Relaxed structures from a DFT study of interstitial O near the interface of amorphous Al2O3 on bixbyite In2O3(001)

They can include metastable forms and reference structures, such as a clean host or a free molecule. Learned potentials proposed many of the starting structures, and made any amorphous part.

A periodic cell (Al44In48O139, charge +2, net moment 2 μB), relaxed in r2SCAN:
231
Lattice="10.1571 0 0 0 10.1571 0 0 0 26.5713" pbc="T T T"
O 9.732 3.131 0.061
O 2.151 4.552 0.164
O 3.897 9.318 0.336
O 6.279 3.808 0.766
In 0.188 4.924 1.003
In 2.583 7.753 1.017
In 0.207 9.789 1.083
In 2.755 2.767 1.185
In 5.119 5.526 1.206
In 7.622 7.683 1.186
In 5.251 0.481 1.322
In 8.034 2.589 1.251
O 1.179 6.401 2.14
O 6.327 9.046 2.141
O 9.358 1.174 2.162
O 4.16 4.024 2.269
O 3.925 6.814 2.384
O 1.696 9.143 2.446
O 8.812 4.138 2.486
O 6.706 6.291 2.503
O 9.077 8.613 2.478
O 3.658 1.304 2.557
O 6.527 1.642 2.648
O 1.379 3.602 2.598
In 7.842 0.066 3.386
In 2.627 5.191 3.358
In 10.024 2.685 3.725
In 0.471 7.729 3.687
In 5.514 7.727 3.697
In 4.93 2.658 3.765
In 2.663 0.139 4.022
In 7.777 5.201 4.029
O 6.451 3.654 4.827
O 9.088 6.784 4.812
O 4.004 8.707 4.774
O 8.763 1.259 4.888
O 1.369 1.702 4.852
O 3.658 4.118 4.933
O 1.716 6.336 4.895
O 6.786 9.155 4.881
O 6.323 6.411 5.244
O 1.25 9.096 5.229
O 4.109 1.32 5.286
O 9.209 4.021 5.269
In 0.159 0.484 6.245
In 7.784 2.683 6.241
In 0.147 5.568 6.247
In 7.75 7.75 6.233
In 2.674 7.764 6.236
In 5.23 9.952 6.228
In 2.706 2.689 6.254
In 5.226 4.884 6.251
O 6.343 1.35 7.193
O 1.277 4.04 7.224
O 4.109 6.434 7.215
O 9.181 9.105 7.189
O 1.724 1.273 7.595
O 6.807 4.119 7.575
O 8.733 6.351 7.582
O 6.415 8.731 7.649
O 3.646 9.198 7.561
O 9.121 1.718 7.661
O 4.034 3.66 7.694
O 1.337 6.807 7.665
In 7.759 0.154 8.41
In 2.694 5.242 8.443
In 0.507 2.7 8.767
In 5.586 2.706 8.781
In 4.868 7.79 8.772
In 9.95 7.784 8.771
In 2.69 0.173 9.113
In 7.768 5.248 9.112
O 6.807 1.288 9.946
O 4.025 1.753 9.945
O 9.135 3.681 9.872
O 6.421 6.832 9.903
O 1.33 8.766 9.888
O 1.73 4.134 10.005
O 3.641 6.382 9.987
O 8.722 9.211 9.959
O 6.374 4.075 10.341
O 4.095 9.165 10.332
O 1.264 1.376 10.369
O 9.189 6.442 10.366
In 5.208 0.554 11.31
In 7.817 2.714 11.26
In 0.174 4.898 11.296
In 5.257 5.624 11.309
In 2.675 7.837 11.291
In 7.741 7.787 11.314
In 0.126 10 11.295
In 2.684 2.698 11.352
O 4.133 4.07 12.217
O 6.296 9.156 12.223
O 9.211 1.386 12.373
O 1.236 6.452 12.355
O 6.45 1.834 12.624
O 8.808 4.118 12.635
O 4.027 6.921 12.69
O 9.096 8.774 12.668
O 1.679 9.211 12.663
O 1.417 3.686 12.809
O 6.77 6.375 12.757
O 3.632 1.354 12.861
In 7.702 0.169 13.406
In 2.75 5.326 13.413
In 4.956 2.8 13.8
In 0.405 7.757 13.81
In 10.031 2.74 13.914
In 5.472 7.886 13.877
In 7.976 5.287 14.147
In 2.528 0.123 14.264
O 4.107 4.532 14.863
O 8.883 6.994 14.911
O 6.963 9.015 14.861
O 6.748 3.682 15.034
O 4.146 9.155 14.982
O 1.066 1.451 15.114
O 8.681 1.155 15.187
O 5.793 1.375 15.192
O 2.108 6.324 15.24
O 9.391 4.167 15.374
O 1.08 8.942 15.439
O 5.737 6.279 15.496
Al 7.284 2.078 15.758
Al 8.002 8.157 15.921
Al 10.13 0.216 16.112
Al 4.755 0.268 16.055
O 3.333 1.258 16.32
Al 5.917 4.677 16.263
Al 3.121 5.026 16.318
O 1.687 3.938 16.404
Al 0.119 4.812 16.748
Al 1.71 7.381 16.657
Al 1.894 2.15 16.781
O 9.1 9.098 16.936
O 4.577 4.04 17.184
O 0.181 6.542 17.234
O 6.96 7.585 17.223
O 7.413 4.884 17.324
O 7.324 2.124 17.521
O 5.635 9.993 17.482
O 0.581 1.137 17.551
O 3.027 6.282 17.596
O 1.426 8.597 17.974
Al 7.423 6.314 18.334
Al 9.841 8.137 18.338
Al 8.008 3.525 18.396
O 9.782 4.006 18.355
Al 5.834 8.435 18.424
O 2.358 2.833 18.541
Al 4.088 3.206 18.63
Al 6.52 0.871 18.67
O 4.166 8.252 18.943
O 5.909 6.509 19.179
Al 0.706 0.741 19.29
Al 3.779 6.44 19.295
Al 2.554 8.783 19.29
O 4.977 1.816 19.363
O 8.723 6.975 19.375
Al 1.051 3.612 19.498
O 6.856 9.402 19.489
O 9.733 9.521 19.62
O 6.896 3.95 19.678
O 4.166 4.591 19.71
O 2.399 0.304 19.768
O 7.668 1.452 19.995
O 2.163 7.266 20.09
O 0.227 2.202 20.219
Al 5.868 5.296 20.573
Al 8.21 9.882 20.622
O 1.788 4.727 20.661
Al 3.909 1.001 20.761
Al 6.485 2.572 20.881
O 4.375 6.378 21.169
Al 8.456 6.828 21.199
Al 1.509 6.336 21.422
O 3.07 2.421 21.52
Al 3.601 4.209 21.491
O 5.54 1.195 21.692
Al 9.303 2.305 21.674
O 7.185 5.763 21.686
O 3.696 9.489 21.744
O 5.419 3.926 21.752
O 7.856 8.427 21.759
O 9.953 6.175 21.917
O 9.127 0.559 22.027
O 7.768 3.018 22.048
Al 3.969 7.743 22.172
O 0.214 3.389 22.628
O 2.33 7.297 22.719
Al 1.908 2.784 22.941
O 1.463 0.913 22.971
Al 6.824 4.213 23.063
O 2.847 4.43 23.092
Al 2.906 10.108 23.193
Al 9.906 4.992 23.35
Al 6.963 8.365 23.313
Al 10.121 0.044 23.393
Al 5.687 1.16 23.43
O 5.221 7.857 23.468
O 0.074 8.536 23.941
O 8.329 4.76 24.046
O 6.897 10.053 23.983
O 4.092 0.853 24.117
O 6.144 2.696 24.093
O 5.92 5.387 24.159
O 7.87 7.391 24.44
O 0.88 5.797 24.471
Al 1.729 7.57 24.471
O 2.548 9.196 24.607
O 1.763 2.972 24.715
O 9.482 1.037 24.779
Al 4.916 6.662 24.835
Al 2.509 4.759 24.949
O 3.197 6.622 25.222
Al 7.457 5.775 25.278
Al 7.899 0.408 25.377
Al 9.4 7.802 25.4
Al 0.526 2.129 25.601
O 4.39 4.366 25.598
Al 3.243 0.335 25.748
Al 5.594 2.929 25.76
O 7.152 4.076 26.132
O 6.026 6.747 26.29
O 0.889 8.003 26.285
O 8.574 9.197 26.329
O 6.878 1.376 26.414
O 1.614 1.01 26.544
O 4.258 1.829 26.47
O 8.813 6.364 26.507

A periodic cell (Al44In48O139, charge -1, net moment 1 μB), relaxed in r2SCAN:
231
Lattice="10.1571 0 0 0 10.1571 0 0 0 26.5713" pbc="T T T"
O 6.426 3.961 0.146
O 1.921 4.453 0.244
O 3.908 9.47 0.31
In 2.739 7.795 0.921
In 7.848 2.639 1.082
In 0.068 4.898 1.123
In 0.253 9.862 1.074
In 5.38 5.44 1.245
In 5.325 0.488 1.257
In 2.72 2.78 1.254
In 7.923 7.62 1.361
O 9.345 1.268 2.051
O 1.478 6.466 2.086
O 6.42 9.023 2.121
O 4.212 4.035 2.232
O 4.075 6.809 2.335
O 1.767 9.172 2.398
O 3.677 1.327 2.545
O 9.423 6.281 2.452
O 6.476 1.675 2.628
O 8.615 3.883 2.553
O 6.776 6.291 2.56
O 9.167 8.85 2.595
O 1.364 3.666 2.687
In 7.834 0.154 3.347
In 2.724 5.238 3.341
In 0.489 7.713 3.642
In 9.978 2.651 3.675
In 5.56 7.767 3.669
In 4.954 2.676 3.76
In 2.674 0.144 3.988
In 7.928 5.264 4.027
O 1.364 1.706 4.835
O 6.471 3.694 4.833
O 4.027 8.723 4.765
O 8.758 1.276 4.898
O 3.688 4.136 4.921
O 1.747 6.343 4.885
O 6.795 9.217 4.886
O 9.144 6.892 4.981
O 1.275 9.109 5.218
O 4.11 1.341 5.282
O 9.251 4.056 5.286
O 6.361 6.454 5.25
In 0.169 0.49 6.223
In 2.7 2.71 6.223
In 7.798 2.724 6.226
In 5.265 4.912 6.227
In 2.687 7.778 6.209
In 5.24 9.978 6.212
In 0.171 5.609 6.265
In 7.75 7.799 6.262
O 6.354 1.376 7.192
O 1.292 4.057 7.223
O 4.121 6.443 7.202
O 9.202 9.146 7.226
O 1.73 1.29 7.59
O 6.816 4.134 7.58
O 8.741 6.374 7.633
O 3.651 9.21 7.554
O 9.129 1.75 7.652
O 4.042 3.671 7.676
O 1.363 6.831 7.676
O 6.417 8.775 7.664
In 7.773 0.19 8.413
In 2.707 5.245 8.434
In 0.511 2.714 8.763
In 5.583 2.711 8.771
In 4.867 7.801 8.756
In 9.957 7.791 8.785
In 2.684 0.171 9.106
In 7.774 5.252 9.121
O 4.022 1.741 9.934
O 9.127 3.668 9.886
O 6.414 6.835 9.857
O 1.332 8.77 9.905
O 6.797 1.29 9.957
O 1.726 4.138 9.996
O 3.638 6.389 9.975
O 8.722 9.228 9.965
O 6.37 4.069 10.323
O 4.089 9.159 10.33
O 1.254 1.37 10.366
O 9.197 6.448 10.38
In 5.197 0.54 11.327
In 2.681 2.687 11.346
In 7.787 2.716 11.287
In 0.144 4.882 11.31
In 5.249 5.615 11.285
In 2.683 7.827 11.304
In 7.727 7.803 11.292
In 0.12 10.005 11.315
O 4.14 4.04 12.175
O 6.278 9.141 12.244
O 1.237 6.434 12.346
O 9.178 1.377 12.387
O 6.422 1.82 12.646
O 8.749 4.123 12.649
O 6.796 6.376 12.619
O 4.025 6.881 12.692
O 9.094 8.779 12.665
O 1.679 9.191 12.672
O 3.619 1.308 12.849
O 1.357 3.651 12.761
In 7.669 0.135 13.437
In 2.732 5.275 13.379
In 0.398 7.737 13.806
In 4.916 2.742 13.859
In 9.985 2.735 13.922
In 5.51 7.752 13.935
In 7.86 5.314 14.155
In 2.558 0.068 14.284
O 3.808 4.249 14.815
O 8.909 6.985 14.877
O 6.971 8.966 14.894
O 4.148 9.037 15.004
O 1.054 1.413 15.081
O 6.705 3.572 15.086
O 8.672 1.127 15.206
O 5.789 1.239 15.204
O 2.122 6.293 15.238
O 9.326 4.166 15.339
O 6.087 6.146 15.258
O 1.101 8.906 15.45
Al 7.24 2 15.783
Al 7.995 8.078 15.954
Al 4.768 0.132 16.089
Al 10.129 0.176 16.093
O 3.334 1.163 16.264
Al 6.018 4.74 16.261
Al 3.045 4.931 16.281
O 1.589 3.872 16.41
Al 1.906 2.091 16.724
Al 0.044 4.778 16.721
Al 1.671 7.313 16.662
O 9.131 9.065 16.927
O 4.621 4.085 17.119
O 0.111 6.508 17.196
O 7.459 4.872 17.386
O 7.059 7.599 17.355
O 0.619 1.08 17.528
O 7.291 2.053 17.547
O 2.85 6.128 17.626
O 5.566 9.884 17.577
O 1.46 8.505 18.023
O 9.751 3.931 18.307
Al 7.99 3.462 18.406
Al 7.586 6.316 18.398
Al 9.863 8.131 18.362
O 2.438 2.773 18.457
Al 4.16 3.188 18.555
Al 5.842 8.284 18.573
Al 6.503 0.802 18.707
O 4.131 7.995 18.976
Al 0.751 0.703 19.267
Al 1.082 3.588 19.344
O 5.002 1.798 19.366
Al 3.331 6.207 19.396
O 6.19 6.58 19.377
O 8.895 6.95 19.441
Al 2.593 8.717 19.358
O 4.269 4.552 19.649
O 6.811 9.396 19.587
O 9.736 9.533 19.602
O 2.45 0.272 19.749
O 6.912 3.894 19.701
O 7.711 1.437 20.021
O 0.293 2.191 20.159
O 1.855 4.899 20.213
O 2.095 7.329 20.303
Al 5.934 5.308 20.582
Al 8.23 9.83 20.65
Al 3.93 1.004 20.77
Al 6.485 2.556 20.904
O 4.28 6.257 21.198
Al 8.562 6.784 21.252
Al 3.697 4.232 21.416
O 3.098 2.473 21.491
Al 9.262 2.263 21.56
Al 1.653 6.161 21.641
O 5.538 1.214 21.724
O 7.307 5.667 21.695
O 5.447 3.932 21.769
O 7.886 8.375 21.769
O 3.723 9.497 21.75
O 9.169 0.533 22.006
O 10.044 6.115 21.991
O 7.753 2.939 22.091
Al 3.979 7.718 22.179
O 0.142 3.389 22.488
O 2.484 4.668 22.651
Al 1.822 2.85 22.797
O 1.49 0.963 22.918
O 2.396 7.351 22.858
Al 6.929 4.227 23.076
Al 2.932 10.145 23.196
Al 6.918 8.324 23.309
Al 0.003 0.074 23.397
Al 9.944 4.952 23.396
Al 5.741 1.192 23.475
O 5.208 7.768 23.454
O 0.116 8.569 23.94
O 6.914 10.036 23.965
O 4.111 0.924 24.1
O 8.405 4.695 24.133
O 6.101 5.412 24.098
O 6.154 2.742 24.152
O 7.94 7.428 24.378
O 0.872 5.85 24.528
O 1.654 3.13 24.571
Al 1.752 7.701 24.55
O 2.501 9.354 24.657
O 9.494 1.042 24.781
Al 4.811 6.324 24.88
Al 2.31 4.846 25.148
O 4.087 4.554 25.25
Al 7.458 5.871 25.201
Al 7.938 0.3 25.394
O 3.132 6.798 25.44
Al 9.435 7.782 25.386
Al 0.47 2.253 25.575
Al 5.245 3.248 25.576
Al 3.244 0.49 25.741
O 5.994 6.678 26.235
O 0.888 8.06 26.313
O 4.215 1.987 26.43
O 8.783 6.333 26.416
O 8.648 9.134 26.352
O 6.921 1.133 26.493
O 1.607 1.175 26.518
O 9.565 3.229 26.525

A periodic cell (Al44In48O139, net moment 2 μB), relaxed in r2SCAN:
231
Lattice="10.1571 0 0 0 10.1571 0 0 0 26.5713" pbc="T T T"
O 6.496 3.926 0.183
O 1.948 4.475 0.159
O 3.897 9.422 0.3
In 2.71 7.753 0.873
In 0.099 4.928 0.963
In 7.859 2.602 1.116
In 0.227 9.781 1.067
In 2.703 2.772 1.204
In 5.291 5.367 1.173
In 7.711 7.587 1.22
In 5.286 0.484 1.264
O 9.311 1.188 2.095
O 1.375 6.41 2.085
O 6.361 9.011 2.12
O 4.181 3.986 2.236
O 3.991 6.755 2.285
O 9.297 6.181 2.441
O 1.73 9.102 2.404
O 3.655 1.299 2.534
O 8.668 3.96 2.53
O 6.685 6.247 2.534
O 9.106 8.676 2.51
O 6.485 1.662 2.635
O 1.343 3.634 2.628
In 7.818 0.09 3.349
In 2.685 5.182 3.34
In 9.99 2.647 3.689
In 0.481 7.693 3.669
In 5.511 7.725 3.66
In 4.933 2.647 3.763
In 2.658 0.121 3.979
In 7.845 5.262 4.061
O 4.004 8.694 4.749
O 1.36 1.692 4.831
O 6.454 3.675 4.824
O 8.75 1.257 4.878
O 3.671 4.111 4.921
O 1.731 6.322 4.87
O 6.776 9.178 4.87
O 9.125 6.873 4.964
O 1.257 9.095 5.211
O 4.095 1.314 5.273
O 9.226 4.044 5.264
O 6.336 6.437 5.25
In 0.16 0.483 6.23
In 2.696 2.688 6.237
In 7.785 2.703 6.225
In 5.243 4.891 6.24
In 2.675 7.763 6.215
In 5.229 9.96 6.212
In 0.152 5.588 6.269
In 7.74 7.787 6.267
O 6.343 1.364 7.183
O 1.281 4.044 7.219
O 4.109 6.433 7.2
O 9.19 9.135 7.217
O 3.641 9.2 7.545
O 1.72 1.277 7.589
O 9.124 1.744 7.644
O 6.812 4.126 7.573
O 8.732 6.365 7.621
O 4.034 3.659 7.678
O 1.349 6.819 7.664
O 6.407 8.765 7.654
In 7.764 0.183 8.416
In 2.698 5.24 8.442
In 0.503 2.709 8.771
In 5.584 2.709 8.78
In 4.861 7.795 8.761
In 9.954 7.789 8.787
In 2.684 0.17 9.11
In 7.769 5.252 9.123
O 4.02 1.745 9.937
O 9.127 3.675 9.888
O 6.417 6.84 9.857
O 1.333 8.769 9.899
O 6.801 1.297 9.951
O 1.72 4.138 9.997
O 3.637 6.39 9.976
O 8.724 9.229 9.961
O 6.369 4.075 10.324
O 4.092 9.163 10.324
O 1.257 1.374 10.364
O 9.198 6.449 10.373
In 5.199 0.547 11.328
In 7.797 2.728 11.29
In 0.15 4.894 11.319
In 5.257 5.628 11.296
In 2.685 7.835 11.308
In 7.731 7.808 11.298
In 0.122 10.011 11.315
In 2.682 2.696 11.352
O 4.138 4.057 12.181
O 6.284 9.153 12.24
O 9.191 1.393 12.387
O 1.245 6.447 12.352
O 6.427 1.835 12.631
O 6.807 6.385 12.629
O 8.765 4.137 12.666
O 4.033 6.899 12.697
O 9.101 8.786 12.666
O 1.687 9.21 12.667
O 1.373 3.669 12.776
O 3.625 1.334 12.855
In 7.679 0.157 13.428
In 2.741 5.294 13.398
In 4.935 2.781 13.84
In 0.413 7.757 13.813
In 9.995 2.758 13.939
In 5.512 7.776 13.941
In 7.889 5.338 14.174
In 2.551 0.103 14.281
O 3.893 4.332 14.835
O 8.938 7.003 14.905
O 6.978 8.993 14.88
O 4.153 9.092 15.01
O 1.073 1.456 15.108
O 6.734 3.607 15.07
O 8.687 1.151 15.201
O 5.804 1.297 15.181
O 2.125 6.322 15.246
O 6.12 6.189 15.278
O 9.368 4.189 15.382
O 1.113 8.946 15.442
Al 7.264 2.038 15.779
Al 7.997 8.105 15.937
Al 4.769 0.214 16.065
Al 10.14 0.208 16.103
Al 6.007 4.751 16.238
O 3.346 1.228 16.312
Al 3.1 4.99 16.299
O 1.648 3.931 16.453
Al 1.725 7.368 16.662
Al 1.909 2.14 16.767
Al 0.09 4.81 16.765
O 9.13 9.086 16.917
O 4.641 4.103 17.159
O 0.189 6.539 17.249
O 7.046 7.648 17.343
O 7.467 4.894 17.369
O 0.607 1.123 17.548
O 7.335 2.107 17.543
O 5.641 9.994 17.514
O 3.041 6.261 17.593
O 1.444 8.583 17.989
Al 9.847 8.132 18.331
Al 8.02 3.515 18.414
O 9.792 3.99 18.38
Al 7.461 6.325 18.378
O 2.416 2.821 18.529
Al 5.867 8.439 18.463
Al 4.143 3.226 18.595
Al 6.533 0.876 18.694
O 4.187 8.229 18.943
O 5.939 6.501 19.217
Al 0.729 0.715 19.282
Al 3.8 6.421 19.295
Al 2.58 8.764 19.3
O 5.004 1.826 19.374
O 8.773 6.97 19.413
Al 1.09 3.593 19.48
O 6.828 9.433 19.553
O 9.733 9.517 19.618
O 6.899 3.923 19.692
O 4.197 4.584 19.706
O 2.425 0.287 19.772
O 7.704 1.461 20.018
O 2.191 7.258 20.112
O 0.265 2.179 20.204
O 1.815 4.723 20.635
Al 5.896 5.284 20.591
Al 8.216 9.868 20.644
Al 3.934 1.002 20.765
Al 6.49 2.567 20.901
O 4.381 6.353 21.186
Al 8.498 6.829 21.223
Al 1.554 6.319 21.446
O 3.088 2.422 21.51
Al 3.619 4.21 21.488
Al 9.302 2.281 21.634
O 5.552 1.209 21.723
O 7.255 5.718 21.662
O 5.436 3.925 21.769
O 7.841 8.411 21.763
O 3.73 9.48 21.755
O 9.997 6.175 21.935
O 9.141 0.542 22.029
O 7.775 2.979 22.077
Al 4 7.723 22.209
O 0.213 3.386 22.568
O 2.362 7.296 22.75
O 1.468 0.916 22.918
Al 1.894 2.78 22.904
Al 6.896 4.22 23.069
O 2.812 4.436 23.07
Al 2.923 10.132 23.181
Al 9.947 4.976 23.346
Al 6.902 8.334 23.312
Al 10.144 0.038 23.391
Al 5.715 1.188 23.472
O 5.199 7.771 23.512
O 0.118 8.527 23.914
O 6.883 10.033 23.976
O 4.086 0.913 24.099
O 8.407 4.706 24.084
O 6.092 5.404 24.113
O 6.148 2.733 24.158
O 7.936 7.424 24.364
O 0.907 5.805 24.468
Al 1.752 7.627 24.486
O 2.504 9.292 24.617
O 1.694 2.959 24.676
O 9.476 0.985 24.792
Al 4.849 6.358 24.908
Al 2.418 4.73 24.994
Al 7.487 5.85 25.164
Al 7.908 0.284 25.394
O 3.158 6.791 25.362
Al 9.437 7.771 25.363
O 4.204 4.587 25.532
Al 0.453 2.156 25.609
Al 5.305 3.197 25.635
Al 3.224 0.435 25.73
O 6.071 6.701 26.267
O 0.884 8.012 26.29
O 8.617 9.099 26.336
O 4.214 1.939 26.433
O 8.812 6.304 26.384
O 6.906 1.119 26.505
O 1.579 1.074 26.562
O 9.569 3.162 26.553

A periodic cell (Al44In48O139, charge -2), relaxed in r2SCAN:
231
Lattice="10.1571 0 0 0 10.1571 0 0 0 26.5713" pbc="T T T"
O 9.725 3.189 0.05
O 5.931 3.876 0.239
O 2.019 4.532 0.258
O 3.908 9.482 0.33
In 2.675 7.795 0.964
In 0.114 4.963 1.119
In 7.622 7.749 1.146
In 0.222 9.833 1.072
In 5.31 0.599 1.241
In 7.992 2.63 1.169
In 2.688 2.793 1.268
In 5.25 5.564 1.352
O 9.36 1.225 2.136
O 1.21 6.458 2.144
O 6.325 9.11 2.123
O 4.15 4.079 2.273
O 3.969 6.876 2.41
O 1.733 9.189 2.404
O 3.683 1.354 2.527
O 8.762 4.132 2.512
O 6.794 6.353 2.531
O 9.084 8.659 2.456
O 6.53 1.761 2.612
O 1.356 3.66 2.681
In 7.839 0.122 3.352
In 2.639 5.261 3.378
In 9.99 2.695 3.739
In 0.479 7.778 3.671
In 5.531 7.806 3.713
In 4.929 2.705 3.772
In 2.675 0.172 4.002
In 7.795 5.235 4.079
O 1.367 1.718 4.844
O 6.449 3.694 4.84
O 9.1 6.825 4.811
O 4 8.757 4.786
O 8.747 1.281 4.89
O 3.658 4.156 4.94
O 1.713 6.378 4.909
O 6.795 9.215 4.873
O 6.32 6.456 5.247
O 1.248 9.127 5.21
O 4.111 1.361 5.273
O 9.209 4.045 5.29
In 0.158 0.501 6.246
In 2.667 7.801 6.243
In 7.757 7.791 6.235
In 5.224 9.993 6.237
In 2.696 2.715 6.254
In 7.774 2.707 6.257
In 5.221 4.922 6.265
In 0.153 5.599 6.255
O 6.332 1.379 7.212
O 1.268 4.058 7.229
O 4.098 6.46 7.219
O 9.189 9.127 7.204
O 1.718 1.291 7.599
O 6.794 4.139 7.579
O 8.731 6.37 7.576
O 6.413 8.765 7.644
O 3.642 9.227 7.569
O 9.112 1.735 7.665
O 4.022 3.679 7.705
O 1.342 6.832 7.678
In 7.754 0.176 8.424
In 2.681 5.255 8.457
In 0.496 2.713 8.777
In 5.566 2.715 8.799
In 4.866 7.807 8.768
In 9.95 7.795 8.784
In 2.675 0.176 9.126
In 7.768 5.255 9.108
O 9.113 3.673 9.889
O 6.415 6.833 9.858
O 1.325 8.771 9.919
O 6.789 1.283 9.975
O 4.013 1.742 9.96
O 1.715 4.138 10.016
O 3.636 6.387 9.994
O 8.716 9.226 9.969
O 6.369 4.069 10.335
O 4.088 9.156 10.345
O 1.244 1.376 10.382
O 9.188 6.449 10.361
In 5.195 0.535 11.338
In 7.785 2.714 11.292
In 0.136 4.889 11.31
In 5.246 5.613 11.289
In 2.677 7.826 11.311
In 7.72 7.802 11.291
In 0.113 10.006 11.319
In 2.673 2.687 11.361
O 4.143 4.036 12.195
O 6.271 9.134 12.267
O 9.179 1.376 12.409
O 1.228 6.434 12.358
O 6.793 6.377 12.633
O 6.429 1.817 12.669
O 8.753 4.124 12.661
O 4.02 6.884 12.713
O 9.082 8.776 12.677
O 1.669 9.19 12.691
O 1.364 3.654 12.789
O 3.621 1.307 12.878
In 7.67 0.133 13.442
In 2.733 5.276 13.38
In 0.388 7.737 13.804
In 4.92 2.749 13.858
In 9.989 2.736 13.924
In 5.509 7.759 13.938
In 7.865 5.321 14.155
In 2.565 0.062 14.287
O 3.838 4.28 14.834
O 8.91 6.987 14.908
O 6.963 8.982 14.918
O 4.142 9.03 15.042
O 1.065 1.412 15.101
O 6.712 3.578 15.102
O 8.679 1.125 15.233
O 5.786 1.251 15.233
O 2.099 6.282 15.246
O 6.1 6.169 15.28
O 9.332 4.169 15.353
O 1.102 8.896 15.47
Al 7.245 2.004 15.79
Al 7.989 8.084 15.963
Al 4.774 0.134 16.108
Al 10.129 0.176 16.099
O 3.345 1.163 16.308
Al 6.002 4.747 16.252
Al 3.044 4.946 16.281
O 1.599 3.876 16.441
Al 1.672 7.339 16.644
Al 1.91 2.086 16.726
Al 0.055 4.794 16.716
O 9.133 9.065 16.944
O 4.623 4.096 17.141
O 0.123 6.52 17.219
O 7.44 4.883 17.396
O 7.062 7.612 17.377
O 0.625 1.075 17.537
O 7.297 2.058 17.562
O 2.866 6.154 17.614
O 5.577 9.891 17.602
O 1.472 8.514 18.033
O 9.74 3.936 18.298
Al 7.983 3.482 18.396
Al 7.588 6.321 18.404
Al 9.876 8.123 18.362
O 2.444 2.756 18.472
Al 4.159 3.182 18.558
Al 5.855 8.291 18.588
Al 6.524 0.807 18.716
O 4.153 7.988 18.987
Al 0.77 0.691 19.264
Al 1.075 3.59 19.312
Al 2.622 8.719 19.347
O 5.023 1.808 19.379
Al 3.295 6.179 19.383
O 6.216 6.59 19.414
O 8.9 6.948 19.452
O 6.824 9.404 19.61
O 9.752 9.522 19.616
O 6.928 3.902 19.721
O 4.262 4.539 19.671
O 2.474 0.269 19.763
O 7.739 1.444 20.042
O 0.308 2.182 20.139
O 1.816 4.96 20.107
O 2.127 7.355 20.317
Al 5.944 5.313 20.6
Al 8.246 9.813 20.661
Al 3.95 1.001 20.762
Al 6.493 2.561 20.912
O 4.296 6.236 21.224
Al 8.567 6.775 21.252
Al 3.734 4.231 21.442
Al 9.243 2.248 21.508
O 3.126 2.467 21.506
Al 1.656 6.166 21.6
O 5.557 1.203 21.715
O 7.311 5.668 21.734
O 5.468 3.934 21.796
O 7.902 8.358 21.803
O 3.756 9.488 21.764
O 9.177 0.526 21.999
O 10.059 6.121 21.973
O 7.757 2.927 22.104
Al 3.99 7.704 22.186
O 0.135 3.377 22.422
O 2.411 4.669 22.548
Al 1.803 2.852 22.757
O 1.498 0.969 22.921
O 2.411 7.33 22.86
Al 6.984 4.235 23.094
Al 2.949 0.004 23.182
Al 0.007 0.081 23.386
Al 10.005 4.939 23.354
Al 6.958 8.265 23.357
Al 5.759 1.158 23.456
O 5.235 7.708 23.47
O 0.122 8.582 23.935
O 6.914 10.004 23.978
O 4.125 0.938 24.091
O 6.167 2.706 24.149
O 8.492 4.677 24.108
O 6.171 5.358 24.204
O 1.607 3.178 24.534
O 0.871 5.885 24.523
O 7.959 7.359 24.452
Al 1.78 7.7 24.544
O 2.537 9.338 24.624
O 9.486 1.079 24.742
O 3.998 4.556 24.935
Al 4.842 6.325 24.86
Al 2.276 4.886 25.14
Al 7.554 5.739 25.301
Al 7.937 0.369 25.373
Al 5.033 3.218 25.378
Al 9.466 7.792 25.393
Al 0.495 2.233 25.547
O 3.162 6.804 25.469
Al 3.219 0.456 25.747
O 5.986 6.7 26.299
O 0.915 8.088 26.287
O 8.631 9.172 26.293
O 4.119 2.007 26.369
O 1.592 1.131 26.476
O 6.972 1.21 26.515
O 7.308 4.272 26.491
O 8.876 6.396 26.537
